DFT results

| formula | method | d$_{min}$(adatom–Pt) at the saddle point of the lowest-energy hopping path [Å] | perpendicular height at the transition state for the most favourable hop, referenced to the clean surface's highest atom [Å] | atoms-in-molecules (AIM) charge at the saddle point of the minimum-barrier hop [e] | abs(m$_{s}$) of the adatom from Hirshfeld partitioning, saddle point of the lowest-barrier hop [μ_B] |
|---|---|---|---|---|---|
| one adsorbed Co atom on a (111)-oriented Pt substrate compressed by 3% along both in-plane directions | r2SCAN+rVV10 | 2.38 | 1.88 | 0.67 | 2.45 |